{"compound": "Y2SeS2", "space_group": "Immm", "method": "diffusion Monte Carlo on cohesion (with LDA's fixed nodes, against r²SCAN)", "diffusion Monte Carlo correction to the cohesive energy [eV/atom]": 0.12}
{"compound": "Sc2O2(SO4)", "space_group": "P-4", "method": "PBE0", "theoretical smallest direct band-gap energy Eg,dir [eV]": 6.76, "density [g/cm³]": 3.49, "formation energy ΔEcp relative to the most competing phases [meV per atom]": 84}
{"compound": "CuNbZr2", "space_group": "P4/nmm", "method": "r²SCAN+rVV10", "enthalpy of formation [eV/atom]": -0.1}
{"compound": "SnMgLi2", "space_group": "F-43m", "method": "r²SCAN", "enthalpy of formation [eV/atom]": -0.4}
{"compound": "TiGeSi", "space_group": "Fdd2", "method": "r²SCAN", "net magnetization [μB/atom]": 0.0}
{"compound": "MnPbI4", "space_group": "P2/m", "method": "r²SCAN+rVV10", "density [g/cm³]": 5.61, "formation energy ΔEcp relative to the most competing phases [meV per atom]": 21, "cohesion energy [eV/atom]": 2.81}
{"compound": "SnP2Se6", "space_group": "R3", "method": "G₀W₀@r²SCAN", "lowest direct QP gap from one-shot GW starting from r2SCAN [eV]": 1.75, "r2SCAN-based G0W0 direct–fundamental gap difference [eV]": 0.23}
{"compound": "SiC (silicon carbide)", "space_group": "Cm", "method": "PBE", "density [g/cm³]": 2.99, "formation energy ΔEcp relative to the most competing phases [meV per atom]": 295, "cohesion energy [eV/atom]": 6.12, "experiment": "SiC (2H wurtzite, P63mc): density 3.2 g/cm³ (single crystal, X-ray density, X-ray diffraction); SiC (phase not stated): cohesive energy 6.34 eV per atom"}